Cu3Pd3Pt (R-3)
functional: r2SCAN+SOC
density of states within about 0.4 eV of the Fermi energy: 0.846 states/eV per atom

In2AuLa3Mg3 (P31m), neutral La vacancy, 27-atom cell
functional: r2SCAN
density of states within about 0.4 eV of the Fermi energy: 0.830 states/eV per atom

SnSi3C2Ge2 (Pm), neutral Si vacancy (site 5 of 6), 32-atom cell
functional: PBEsol
density of states within about 0.4 eV of the Fermi energy: 0.209 states/eV per atom

NiIrY2 (P4/mmm)
functional: HSEsol
density of states within about 0.4 eV of the Fermi energy: 0.426 states/eV per atom

Sn6AsTe3S2 (C2/m), Bi atom occupying a Sn lattice site (site 1 of 2), 1 in 18
functional: TM
density of states within about 0.4 eV of the Fermi energy: 0.268 states/eV per atom

Ta2TiZrSi8 (Amm2), neutral antisite Zr on the Ta sublattice, 36-atom cell
functional: HSE06
density of states within about 0.4 eV of the Fermi energy: 0.325 states/eV per atom

Ga8AgMg2 (P4/mmm), neutral antisite Ag on the Ga sublattice (site 2 of 3), 33-atom cell
functional: r2SCAN+SOC
density of states within about 0.4 eV of the Fermi energy: 0.334 states/eV per atom

YRu4As12 (Im-3)
functional: r2SCAN
density of states within about 0.4 eV of the Fermi energy: 0.391 states/eV per atom

Ag5Cu3 (R-3m), Mg substituting for Ag (site 2 of 3), 1 in 20
functional: PBEsol
density of states within about 0.4 eV of the Fermi energy: 0.279 states/eV per atom

MgTa3B8 (P6/mmm), neutral H interstitial, 48-atom cell
functional: OFR2
density of states within about 0.4 eV of the Fermi energy: 0.217 states/eV per atom

IrTa (Pmma), Ca atom occupying a Ta lattice site (site 1 of 2), 1 in 12
functional: r2SCAN
density of states within about 0.4 eV of the Fermi energy: 0.720 states/eV per atom

Au15GaCa12 (R-3)
functional: r2SCAN-L
density of states within about 0.4 eV of the Fermi energy: 0.452 states/eV per atom

Zn3BaP3 (Pm-3n), neutral P vacancy, 28-atom cell
functional: vdW-DF
density of states within about 0.4 eV of the Fermi energy: 0.214 states/eV per atom

rock-salt scandium monoselenide
functional: r2SCAN+SOC
density of states within about 0.4 eV of the Fermi energy: 0.633 states/eV per atom

Bi4Pt3Te2 (P31m), Br atom occupying a Te lattice site, 1 in 6
functional: r2SCAN+SOC
density of states within about 0.4 eV of the Fermi energy: 0.403 states/eV per atom

FeNaH3 (P63/mmc), Cr atom occupying a Fe lattice site, 1 in 6
functional: r2SCAN
density of states within about 0.4 eV of the Fermi energy: 0.289 states/eV per atom
degree of spin polarisation around EF: -46.72 %
net spin magnetization integrated over the cell: 10.23 Bohr magnetons
maximum local spin moment: 2.889 Bohr magnetons